When the O atom (of those within 4 Å) whose 1s level changes most at an O vacancy (charge 0) in Ga2O3 with an amorphous structure is calculated with r2SCAN with a full core hole (remark: such values missed their lab check; a learned potential made the glass; some sites include a lasting rearrangement of the glass), the avg. O K-edge XAS ΔE_onset (33 sites, ref. same atom without defect) is -0.35 eV, the defect-induced shift of the O K-edge XAS onset for the same atom (lowest of 33 sites) is -1.22 eV, the O K-edge absorption onset shift relative to the same atom without the defect, maximum over 33 sites is 0.69 eV, the O K-edge NEXAFS onset shift scatter (1σ, N = 33 sites) is 0.43 eV and the average defect-induced shift in the absorption onset of the O K edge, same atom with and without the defect, for the 28 absorbing sites bonded to 3 Ga is -0.31 eV.
We ran HSE06 (partly with r2SCAN force constants) + T-matrix and Boltzmann transport on N at an interstitial site (N_{i}) in zinc-blende Ge0.5Si0.5 (ordered model, charge +1, no free-carrier scattering, 1e20 defects/cm³) (remark: the same calculation in r2SCAN missed its lab check on dopants that give free carriers; rough, as its electronic state depends on the k-points; the real, disordered material conducts heat much less well) and found that its lattice contribution to the thermal conductivity at 200 K is 58.6 W m-1 K-1, its lattice contribution to the thermal conductivity at 400 K is 35.7 W m-1 K-1 and its lattice contribution to the thermal conductivity at 600 K is 27.6 W m-1 K-1.
When SiH2Cl2 adsorbed on Ru/Si-terminated CsCl-type RuSi(110) precovered with 6.2 CO per nm² (0.97 nm² cell) is calculated with r2SCAN+rVV10//rev-vdW-DF2 (remark: the same calculation in rev-vdW-DF2 missed its lab check on clean surfaces), the chemisorption or physisorption energy (negative if bound) is -1.29 eV.
We ran r2SCAN on HSE06 geometries on interstitial Cu in diamond cubic Si [Fd-3m] (charge 0, spin 1/2, about Td symmetry) (remark: probably depends on the cell's size) and found that its spin population summed over all Cu atoms is 0.11 electrons and its spin population summed over all Si atoms is 0.89 electrons.
We ran r2SCAN+rVV10 on rescaled rev-vdW-DF2 geometries on Ir_Al in NiAl(100) (Al termination, depth 5.7 Å) (remark: the same calculation in rev-vdW-DF2 missed its lab check on pure metals; the clean slab may be magnetic) and found that its substitution energy of Ir for Al relative to bulk Ir and bulk Al is 1.56 eV.
When intact adsorbed dicobalt hexacarbonyl tert-butylacetylene on pristine Cu(111) (coverage 0.67 per nm²) is calculated with r2SCAN on r2SCAN+rVV10 geometries (remark: partly dissociated, with a bond stretched by over 18%), the surface work function in the presence of the adsorbate is 4.98 eV.
We ran r2SCAN on a single Cl atom inserted into amorphous Ta4N (mean over cells, most stable site half filled in equilibrium with ideal Cl2 gas) (remark: not checked against measurements; a most stable site has a host atom moved to another place, and a lower one may have been missed; a learned potential made the glass) and found that its log10 gas pressure (bar, 25 °C) is -7.8, its log10 gas pressure (bar, 100 °C) is -4.4 and its log10 gas pressure (bar, 400 °C) is 1.5.
We ran DD-PBE0 on HSE06 geometries on the complex formed by a C vacancy and a vanadium substitutional on Si in 4H-carborundum (4H polytype, charge 0, spin 1/2, on the hexagonal site of C and the hexagonal site of Si, about Cs symmetry, nucleus: Si with 4 C at 1.87 to 1.90 Å, 3.13 Å from the atom with the most spin, mean of 4 alike) (remark: the isotropic part lacks core polarization) and found that its A_iso(²⁹Si) is -19.8 MHz and its anisotropic part b of the silicon-29 hyperfine interaction (where A∥ = a + 2b) is -0.91 MHz.
When K diffusing by the vacancy mechanism in niobium trialuminide [I4/mmm] (on Al's site, paired with a vacancy of Al) is calculated with PBEsol on r2SCAN geometries (remark: not checked against measurements; an upper bound; activation energies built on it missed their lab check), the migration energy in the (001) plane is 1.89 eV, the upper bound on the 3D migration barrier is 2.41 eV and the highest transition-state energy among the impurity hops, referenced to the ground-state impurity–vacancy complex is 1.18 eV.
We ran RPBE on r2SCAN geometries on a Zn substitutional on Nb (ZnNb) in niobium disilicide [P6222] (remark: not checked against measurements) and found that its Zn impurity formation energy, referenced to bulk Zn and bulk Nb is 3.61 eV.
We ran r2SCAN+rVV10 on an N atom (in C6H18N3Ti; bonded to 2 C and Ti, and to Zr of the surface; one of 2 alike) of the adsorbed product of the step O-H* + Ti(NMe2)4 → O-Ti(NMe2)3* + HNMe2 on hydroxylated monoclinic ZrO2(-111) surface (4.5 bridging OH/nm²) (coverage 0.75 per nm²) (remark: the product may have lower forms) and found that its N-C bond distance is 1.46 Å, its N-Ti bond distance is 2.06 Å, its d(N–Zr_surf) is 2.40 Å and its height along the surface normal, measured from the adsorbate-free slab's topmost heavy atom is 0.9 Å.
We ran HSE06 on r2SCAN geometries on an In atom (bonded to 6 O; to 5 O without the defect; 2.42 Å from the defect) at interstitial H (charge -1; as a hydroxyl; nearest metals In at 2.4 Å, In at 2.5 Å, In at 2.5 Å, In at 2.9 Å and Ga at 3.2 Å) in non-crystalline In-Ga oxide of metal composition In:Ga = 2:1 (remark: such values missed their lab check, which had only other elements; a learned potential made the glass; it may ionize in a larger cell; metals trap two of the electrons, and in HSE06 such forms are almost never as stable as charge +1; includes a lasting rearrangement of the glass) and found that its ¹¹⁵In quadrupole coupling C_Q (eQV_zz/h) is 227 MHz.
When a germanium vacancy (V_Ge) near the interface of SiO2 with (001)-oriented Si0.5Ge0.5 biaxially strained to match silicon (2.1 Å into the Si0.5Ge0.5 from interface 1, at a site bonded to 2 Ge + 2 Si) is calculated with r2SCAN (remark: one site in one model; the defect moves or rebonds away from this site; the carrier is trapped on other atoms nearby; its rebonding leaves an atom further out short of a bond; the same calculation in HSE06 missed its lab check), the thermodynamic charge transition level ε(-1/-2) referenced to the Si0.5Ge0.5 valence band maximum is 0.33 eV.
When the complex formed by a N vacancy and a Ca substitutional on Al (VN–CaAl) in w-aluminium nitride (charge +1, spin 1/2, about Cs symmetry, nucleus: Al with 4 N at 1.87 to 1.93 Å, 2.97 Å from the atom with the most spin, mean of 2 alike) is calculated with HSE06, the spin density integrated over the atom's Voronoi cell is 0.003 electrons, the spin-up minus spin-down s occupation in the atom's PAW sphere is 0.001 electrons and the net p-electron spin within the atom's projector augmented-wave sphere is 0.001 electrons.
We ran rev-vdW-DF2//r2SCAN+rVV10 on the reaction O-H* + SiMe3(NMe2) → O-SiMe3* + HNMe2 (first ligand exchange) on a-InGaZnO4 with 6.9 OH/nm² (1.16 nm² cell) (remark: r2SCAN+rVV10 missed its lab check on barriers; one patch of a glass that a learned potential made) and found that its E_act, greatest rise from an energy minimum to a first-order saddle point is 0.60 eV, its E_TS − E(separated reactants) is -0.29 eV and its reverse activation barrier, largest minimum-to-saddle rise is 1.02 eV.
When SiF3I adsorbed on the Si-terminated HfSi(210) surface (b < c < a) is calculated with detailed balance with unit sticking on r2SCAN+rVV10//rev-vdW-DF2 (remark: the same calculation in rev-vdW-DF2 missed its lab check on binding energies), the log10 of the rate constant for desorption in s⁻¹ at 200 °C is 8.8, the log10 of the rate constant for desorption in s⁻¹ at 300 °C is 10.0 and the log10 of the rate constant for desorption in s⁻¹ at 400 °C is 10.8.